Calculated properties

formula & method & remark & result \\
\hline
conversion of adsorbed CH2CHCHCH and adsorbed oxygen into adsorbed CHCHCHCH and adsorbed OH on Ru(0001) & harmonic transition-state theory on optB88-vdW//rev-vdW-DF2 & the same calculation in rev-vdW-DF2 missed its lab check on barriers & log10 of the forward rate constant in s⁻¹ at 200 °C, per site at unit coverages -3.4; log10 of the forward rate constant in s⁻¹ at 300 °C, per site at unit coverages -0.6; log10 of the forward rate constant in s⁻¹ at 400 °C, per site at unit coverages 1.4; base-10 logarithm of the per-site reverse rate constant in s⁻¹ at 300 °C and unit coverages 2.4 \\
conversion of adsorbed MoOCl3 and adsorbed aluminum into adsorbed MoOCl2 and adsorbed AlCl on Mo(110) & harmonic transition-state theory on RPBE//rev-vdW-DF2 & the saddle is mainly another motion than the bond's breaking; further bonds break past the saddle & log10 of the forward rate constant in s⁻¹ at 200 °C, per site at unit coverages 7.8; log10 of the forward rate constant in s⁻¹ at 300 °C, per site at unit coverages 8.7; log10 of the forward rate constant in s⁻¹ at 400 °C, per site at unit coverages 9.4; base-10 logarithm of the per-site reverse rate constant in s⁻¹ at 300 °C and unit coverages 2.2 \\
the reaction Al(N(CH3)2)3Cl* → Al(N(CH3)2)2Cl* + N(CH3)2* on Al/Sc-terminated Al3Sc(111) & harmonic transition-state theory on r²SCAN+rVV10//rev-vdW-DF2 & the same calculation in rev-vdW-DF2 missed its lab check on barriers & log10 k_fwd (s⁻¹) at 200 °C 7.5; log10 k_fwd (s⁻¹) at 300 °C 8.6; log10 k_fwd (s⁻¹) at 400 °C 9.4; base-10 logarithm of the per-site reverse rate constant in s⁻¹ at 300 °C and unit coverages 5.9 \\
Ir(C2H5)(CO)3(ads) → Ir(CO)3(ads) + C2H5(ads) on mixed-terminated (Al/Ir) IrAl(110) & harmonic transition-state theory on rev-vdW-DF2 & this method missed its lab check on barriers & log10 k_fwd (s⁻¹) at 200 °C 1.1; log10 k_fwd (s⁻¹) at 300 °C 3.1; log10 k_fwd (s⁻¹) at 400 °C 4.5; base-10 logarithm of the per-site reverse rate constant in s⁻¹ at 300 °C and unit coverages 1.1 \\